{"formula": "Ru(0001), with a quarter layer of O in hcp hollows (2×2)", "case": "band of the antisymmetric C-H stretch of CH3 bonded to N (the higher in wavenumber of 2 such; one mode per cell) at the reacting site after the step SiMe3(NMe2) → SiMe3* + NMe2*, 1.0 nm² cell", "xc": "r2SCAN+rVV10", "remark": "such values missed their lab check in r2SCAN+rVV10; the product may have lower forms", "ω_harm [1/cm]": 3087, "Morse-corrected vibrational frequency [1/cm]": 2955, "harmonic wavenumber ν̃ of the deuterated analogue (D instead of H) [1/cm]": 2287}
{"formula": "TaN", "sg": "P6̄2m", "case": "substitutional Si impurity at the Ta site, most favorable crystallographically distinct site", "xc": "r²SCAN", "remark": "not checked against measurements; may not be converged with the cell's size", "dissolution energy of Si with elemental bulk Si and Ta as reference states [eV]": 2.92}
{"formula": "O-for-C substitution in the near-interface region of SiO₂ on polar-oriented 4H-SiC", "case": "SiO₂ on silicon-face (0001) 4H-SiC, site in the SiC 0.5 Å away from interface 1, with 4 nearest-neighbour Si", "xc": "HSE", "remark": "one site in one model; its depth differs with its charge", "net magnetic moment (spin only) in charge state +1 [μ_B]": 1, "length of the shortest bond formed by the O atom, with Si, charge state +1 [Å]": 1.818, "q_IAO(O), charge state +1 [e]": -0.79, "Hirshfeld spin moment of the Si atom carrying the most spin, charge state +1 [μ_B]": 0.51}
{"formula": "hydroxylated α-Al2O3(0001), with 15.3 bridging OH per nm²", "case": "band of the rock of SiH2 bonded to Cl and O (mixed with the antisymmetric Al-O stretch of O bonded to two Al and Si; one mode per cell) at the reacting site after the step O-H* + SiH2Cl2 → O-SiH2Cl* + HCl, 1.4 nm² cell", "xc": "GGA-PBEsol", "remark": "not checked against measurements; the product may have lower forms; rough, from few k-points", "integrated IR absorption intensity per cell, summed over both in-plane polarisations [km/mol]": 170}
{"formula": "α-PbO₂-type TiO₂ supercell (16 formula units) containing 1 Er_Ti and 1 F_O substitutional defects", "case": "most stable of the configurations tested, unstressed, P1 space group", "xc": "r2SCAN+rVV10", "remark": "not checked against measurements; the α-PbO2-type cell's phonons weren't tested", "smallest of the lattice parameters a, b and c [Å]": 4.581, "intermediate lattice parameter [Å]": 4.926, "longest unit-cell edge [Å]": 5.512, "Vf.u. [Å3]": 31.09, "maximum atomic displacement from ideal positions [Å]": 0.31}
{"formula": "GaN", "case": "Fe–Ca complex (Fe(Ga)–Ca(Ga)), charge +1, spin 5/2, about Cs symmetry, nucleus: Ga with 4 N at 1.91 to 1.96 Å, 3.23 Å from the atom with the most spin, mean of 2 alike", "xc": "PBEsol on HSE06 geometries", "remark": "the ground state is unsure; not a gapped ground state in this method", "⁶⁹Ga nuclear quadrupole coupling eQV_zz/h [MHz]": -14.8, "∫(ρ↑ − ρ↓) dV over the atom's Voronoi cell [electrons]": 0.022}
{"formula": "bare Al(111)", "case": "F atom (bonded to 2 Al of the surface; one of 2 alike) of reacted ClF3 (split into Cl (on Al) and 3 × F (on Al)), coverage 0.91 per nm²", "xc": "r2SCAN ΔSCF on r2SCAN+rVV10 geometries", "remark": "not checked against measurements; other products may be lower", "ΔEB(F 1s) + Φ(adsorbate-free surface), relative to the average over 3 F bonded to Cl in gaseous ClF₃ [eV]": -3.49, "initial-state part of the F 1s shift (relative to F bonded to Cl in gaseous ClF3, a mean over 3 such atoms, after adding the adsorbate-free surface's work function) [eV]": -1.22, "final-state (screening) part of the F 1s shift (relative to F bonded to Cl in gaseous ClF3, a mean over 3 such atoms, after adding the adsorbate-free surface's work function) [eV]": -2.27}
{"formula": "β-Si₃N₄(0001) surface with 6.0 NH₂/nm² and 6.0 NH/nm²", "case": "reaction N-SiH2(NHtBu)* + H → N-SiH(NHtBu)* + H2 (hydrogen abstraction by a radical; following N-H* + SiH2(NHtBu)2 → N-SiH2(NHtBu)* + tBuNH2; the grafted Si is bonded to one NH of the surface), simulation box cross-sectional area: 1.50 nm2", "xc": "transition-state theory on RPBE//r2SCAN+rVV10", "remark": "not checked against measurements", "log10 of the pseudo-first-order rate constant (s⁻¹) for reaction of a free site with the gas at 1 Torr and 100 °C": 4.1, "log10 of the pseudo-first-order rate constant (s⁻¹) for reaction of a free site with the gas at 1 Torr and 200 °C": 4.4, "log10 of the pseudo-first-order rate constant (s⁻¹) for reaction of a free site with the gas at 1 Torr and 300 °C": 4.6, "log10 of the pseudo-first-order rate constant (s⁻¹) for reaction of a free site with the gas at 1 Torr and 400 °C": 4.7}
{"formula": "amorphous InGaZnO4 with 6.9 OH per nm²", "case": "gain peak (mostly the O-H stretch of hydrogen-bonded OH bonded to Ga and In) in the infrared difference spectrum (after less before, reacting groups only, field normal to the surface, 20 cm-1 line width) of the step O-H* + O-MoO2Cl* → (O)2MoO2* + HCl (earlier: MoO2Cl2 binds at O-H and loses Cl as HCl), 1.2 nm² cell", "xc": "r2SCAN+rVV10", "remark": "not checked against measurements; one small patch, and a learned potential made the glass; the product may have lower forms", "increase in infrared intensity per cell (equivalent single line of the same height) [km/mol]": 39}
{"formula": "Si", "case": "N–Bi complex (Nᵢ–Bi(Si)), spin state with total moment 1 μB for defect charge +1 and 0 μB for defect charge 0", "xc": "DD-r2SCAN + one-dimensional multiphonon theory with HSE06 coupling", "remark": "from an extrapolated curve; such values missed their lab check badly, and real capture can be far faster", "direct nonradiative multiphonon hole capture cross section at T = 300 K, initial charge state 0 [cm²]": 1.4e-14}
{"formula": "reaction Rh(C2H4)2(acac)* → Rh(C2H4)2* + acac* on Rh(211) precovered with 11.2 H per nm²", "case": "1.78 nm² cell, acac: acetylacetonate", "xc": "rev-vdW-DF2", "remark": "this method missed its lab check on clean surfaces' barriers", "activation energy from the adsorbed reactant [eV]": 0.47, "transition-state energy relative to the gas-phase reactant [eV]": -1.52, "transition-state destabilization relative to the clean surface, both energies referenced to the gas (positive = less stable) [eV]": 0.81}
{"formula": "Ti₅Si₃", "sg": "P6₃/mcm", "case": "He at a vacancy trap on the Si sublattice", "xc": "r2SCAN+rVV10 on rescaled r2SCAN geometries", "remark": "not checked against measurements", "log10 of the vacancy concentration per host atom required to trap 50% of the He at 100 °C": -14.0, "log10 of the vacancy concentration per host atom required to trap 50% of the He at 400 °C": -8.2, "log10 of the vacancy concentration per host atom required to trap 50% of the He at 800 °C": -5.5}
{"formula": "clean monoclinic HfO₂(001) slab", "case": "surface Hf atom (bonded to 5 O and H, and to C of the adsorbate; 0.8 Å below the adsorbate-free surface's top heavy atom) beside intact adsorbed GaEt3, adsorption density 0.95 nm⁻²", "xc": "r2SCAN ΔSCF on r2SCAN+rVV10 geometries", "remark": "its lab check passed, but had no case like this; the surface is metastable, as it has a lower form; its calibration, in a metal, may not carry over; less sure for a transition metal in a compound", "Hf 4f7/2 core-level binding energy (CLBE, from the surface's pre-adsorption vacuum level, aligned to one measured peak) [eV]": 22.15}
{"formula": "amorphous Ga-Zn-O with Ga:Zn = 2:1", "case": "Ga atom (bonded to 4 O; 3.64 Å from the defect) at interstitial H (charge +1; as a hydroxyl; nearest metals Ga at 2.4 Å, Zn at 2.5 Å, Ga at 2.6 Å, Ga at 3.0 Å and Ga at 3.1 Å)", "xc": "HSE06 on r2SCAN geometries", "remark": "such values missed their lab check; a learned potential made the glass", "nuclear quadrupole coupling constant C_Q of ⁷¹Ga [MHz]": 7.9}
{"formula": "MgO", "case": "substitutional Mn impurity at the Mg site, charge +1, spin 2, about D4h symmetry, nucleus: Mn with 6 O at 1.98 to 2.17 Å, part of the defect and with the most spin", "xc": "r2SCAN on HSE06 geometries", "remark": "not checked against measurements", "e²Qq/h (⁵⁵Mn) [MHz]": -52.8}
{"formula": "wurtzite AlN", "sg": "P63mc", "case": "S on N's site, charge 0, spin 1/2, about Cs symmetry, nucleus: Al with 4 N at 1.90 to 1.93 Å, 2.66 Å from the atom with the most spin, mean of 2 alike", "xc": "DD-PBE0 on HSE06 geometries", "²⁷Al quadrupolar coupling constant [MHz]": 2.04, "∫(ρ↑ − ρ↓) dV over the atom's Voronoi cell [electrons]": 0.117}
{"formula": "Ge(100)-(2×1), with one OH and one H on each dimer, and every OH on the same side of the row", "case": "Cl atom (in Cl3Ti; bonded to Ti; one of 3 alike) of the adsorbed product of the step O-H* + TiCl4 → O-TiCl3* + HCl, coverage 0.78 per nm²", "xc": "r2SCAN ΔSCF on r2SCAN+rVV10 geometries", "remark": "not checked against measurements; the product may have lower forms", "Cl 2p3/2 binding energy minus that of Cl bonded to Ti in gaseous TiCl₄ [eV]": -2.28, "initial-state term of ΔEB(Cl 2p3/2) relative to Cl attached to Ti in TiCl₄ gas [eV]": -0.76, "final-state contribution to the Cl 2p3/2 core-level shift relative to Cl bonded to Ti in gas-phase TiCl₄ [eV]": -1.52}
{"formula": "solid Cu(C5H2F7N2)2 (C5H2F7N2 has SMILES N=C(C(F)=C([NH-])C(F)(F)F)C(F)(F)F)", "case": "P42/n molecular crystal with 4 formula units in the primitive unit cell", "xc": "rev-vdW-DF2", "ρ [g/cm3]": 2.153, "lattice constant a [Å]": 16.939, "lattice constant c [Å]": 5.479, "wavenumber of the softest optical mode at Γ [1/cm]": 5}
{"formula": "amorphous Ga-Zn-O with Ga:Zn = 1:1", "case": "O atom (bonded to 1 Ga and 3 Zn; 3.73 Å from the defect) at interstitial H (charge -1; as a hydroxyl; nearest metals Zn at 2.2 Å, Zn at 2.5 Å, Ga at 2.7 Å, Ga at 2.8 Å and Ga at 3.0 Å)", "xc": "HSE06 on r2SCAN geometries", "remark": "such values missed their lab check; a learned potential made the glass; metals trap two of the electrons; the sign means little, as η is near 1", "nuclear quadrupole coupling constant C_Q of ¹⁷O [MHz]": 2.23}
{"formula": "SiC", "sg": "P63mc", "case": "Fe on Si's site at the Si core of the basal 30° Shockley partial, 4H polytype, Burgers vector 1/3⟨1-100⟩, line along ⟨11-20⟩, glide plane (0001), core structure: glide set, with its core atoms paired along the line, one defect per 12.3 Å of line", "xc": "HSE06 on r2SCAN geometries", "remark": "not checked against measurements", "most stable charge state at the dislocation core with the Fermi level at mid-gap [e]": 0.00, "most stable charge state in the bulk with the Fermi level at mid-gap [e]": -1, "charge transition level ε(+1/0) at the dislocation core, relative to the bulk VBM [eV]": 0.88, "charge transition level ε(0/-1) at the dislocation core, relative to the bulk VBM [eV]": 2.13, "charge transition level ε(-1/-2) at the dislocation core, relative to the bulk VBM [eV]": 2.61, "charge transition level ε(+2/+1) in the bulk, relative to the VBM [eV]": 0.07}
{"formula": "monoclinic Ga₂O₃", "case": "Mg–Hf complex (Mg(Ga)–Hf(Ga)), ground-state configuration in each charge state", "xc": "HSEsol", "remark": "the supercell may bias an open shell's anisotropy; not checked against measurements", "lowest principal value of the defect elastic dipole, q = +1, Fermi energy at the valence-band maximum (expansion positive) [eV]": 11.1, "intermediate principal value of the force dipole tensor (elastic dipole, positive for dilation of the crystal) in the +1 charge state, EF at the valence band top [eV]": 14.5, "maximum principal elastic dipole, charge +1, EF − E_VBM = 0 (positive for expansion) [eV]": 15.9}
{"formula": "H₃PO₄(aq) + Al(OH)₂(AsH₂)(H₂O)(aq) → P(O)(OH)₂(OAl(OH)₂(H₂O))(aq) + AsH₃(aq)", "case": "solutes in molecular (undissociated) form, 1 M in pure water, implicit solvation only", "xc": "ωB97M-V/SMD//B3LYP-D4", "remark": "checked against only a few measurements", "change in Gibbs energy on reaction at 25 °C [kJ/mol]": -123.5, "electronic reaction energy ΔE [kJ/mol]": -130.4}
{"formula": "H interstitial in an amorphous Ga-Zn mixed oxide (Ga:Zn = 1:2 by moles of metal)", "case": "156-atom model no. 6", "xc": "HSE06 (relaxed in HSE06) + transition-state theory with r2SCAN prefactors", "remark": "a learned potential made the glass; the activation energy is too high, to judge by measurements", "activation energy of the defect's diffusivity at charge +1, 100 to 400 °C [eV]": 1.03, "base-10 logarithm of the diffusivity prefactor D0 in cm²/s in the +1 charge state, 100–400 °C": -1.4}
{"formula": "a-InGaZnO (In:Ga:Zn = 3:1:2)", "case": "O atom (bonded to 1 In, 1 Ga and 1 Zn; to 1 Ga and 2 Zn without the defect; 2.56 Å from the defect) at an O vacancy holding two H (charge 0; as two H on metals; the missing O was bonded to 2 In, 1 Ga and 1 Zn; nearest metals In at 2.0 Å, In at 2.2 Å, Ga at 2.3 Å, Zn at 2.8 Å and Ga at 3.3 Å)", "xc": "r²SCAN", "remark": "not checked against measurements; a learned potential made the glass; includes a lasting rearrangement of the glass; with the core hole its sign may differ", "O 1s XPS binding energy shift (initial-state approximation) referenced to the mean of all O sites in the defect-free film [eV]": -0.67, "initial-state O 1s core-level binding energy shift relative to the same atom in the defect-free structure [eV]": 0.00}